Calculated properties

harmonic transition-state theory on optB88-vdW//rev-vdW-DF2 run on RuO(hfac)* → RuO* + hfac* on the Ru(0001) surface, hfac: hexafluoroacetylacetonate (remark: the same calculation in rev-vdW-DF2 missed its lab check on barriers) finished: log₁₀ of the forward rate constant kf (s⁻¹) at 200 °C = 5.5, log₁₀ of the forward rate constant kf (s⁻¹) at 300 °C = 6.8, log₁₀ of the forward rate constant kf (s⁻¹) at 400 °C = 7.7, log10 of the reverse reaction rate per site in s⁻¹ at unit coverages and 300 °C = 7.2
harmonic transition-state theory on optB88-vdW//rev-vdW-DF2 run on reaction IrCp(CO)2* → Ir(cyclo[CCHCHCHCH])(CO)2* + H* on Ir(111) (remark: the same calculation in rev-vdW-DF2 missed its lab check on barriers) finished: log₁₀ of the forward rate constant kf (s⁻¹) at 200 °C = 5.9, log₁₀ of the forward rate constant kf (s⁻¹) at 300 °C = 7.2, log₁₀ of the forward rate constant kf (s⁻¹) at 400 °C = 8.2, log10 of the reverse reaction rate per site in s⁻¹ at unit coverages and 300 °C = 3.3, log10 of the reaction probability per incident gas molecule at 300 °C = 0.0
harmonic transition-state theory on RPBE//rev-vdW-DF2 run on the reaction CH3C* → CH3* + C* on W(110) finished: log₁₀ of the forward rate constant kf (s⁻¹) at 200 °C = -6.5, log₁₀ of the forward rate constant kf (s⁻¹) at 300 °C = -3.0, log₁₀ of the forward rate constant kf (s⁻¹) at 400 °C = -0.6, log10 of the reverse reaction rate per site in s⁻¹ at unit coverages and 300 °C = 0.2
harmonic transition-state theory on rev-vdW-DF2 run on CH2CCH* + O* → CHCCH* + OH* step on the (321) surface of Mo (remark: this method missed its lab check on barriers) finished: log10 k_fwd (s⁻¹ per site, unit coverages) at 200 °C = -2.5, log10 k_fwd (s⁻¹ per site, unit coverages) at 300 °C = 0.2, log10 k_fwd (s⁻¹ per site, unit coverages) at 400 °C = 2.1, log10 of the reverse reaction rate per site in s⁻¹ at unit coverages and 300 °C = 3.1
harmonic transition-state theory on r2SCAN+rVV10//rev-vdW-DF2 run on ligand dissociation RhO(acac)* → acac* + RhO* on the (111) facet of Rh, acac: acetylacetonate (remark: the same calculation in rev-vdW-DF2 missed its lab check on barriers; DFT didn't follow the whole path; the slab's lower magnetic state isn't used) finished: log₁₀ of the forward rate constant kf (s⁻¹) at 200 °C = 0.1, log₁₀ of the forward rate constant kf (s⁻¹) at 300 °C = 2.5, log₁₀ of the forward rate constant kf (s⁻¹) at 400 °C = 4.1, log10 of the reverse reaction rate per site in s⁻¹ at unit coverages and 300 °C = 8.8
harmonic transition-state theory on rev-vdW-DF2 run on AlH2F(a) → AlHF(a) + H(a) on CoAl(110)-Al/Co (remark: this method missed its lab check on barriers) finished: log₁₀ of the forward rate constant kf (s⁻¹) at 200 °C = 13.0, log₁₀ of the forward rate constant kf (s⁻¹) at 300 °C = 13.1, log₁₀ of the forward rate constant kf (s⁻¹) at 400 °C = 13.1, log10 of the reverse reaction rate per site in s⁻¹ at unit coverages and 300 °C = 11.5, log10 of the reaction probability per incident gas molecule at 300 °C = 0.0